Simulation summary

formula	space group	system	theory	result
Cd₆SSe₄Te (100) surface	C2	19.4 Å film	HSE06	computed minimum direct band gap 1.840 eV
RhCu₂Al₃ (11-20) surface	P-3m1	8.4 Å film	HISS	computed energy band gap 0.00 eV
Mg4Rh3Ni	R-3m	neutral Rh-on-Ni antisite, 32-atom cell	r2SCAN	D(E) averaged from about 0.4 eV below to about 0.4 eV above E_F 0.542 states/eV per atom
Sc2Co6B	Fm-3m	neutral Sc vacancy, 36-atom cell	r2SCAN	D(E) averaged from about 0.4 eV below to about 0.4 eV above E_F 0.716 states/eV per atom; spin polarization around the Fermi energy -74.69 %; net spin magnetisation per cell 21.88 μB; maximum site-projected spin moment 1.297 μB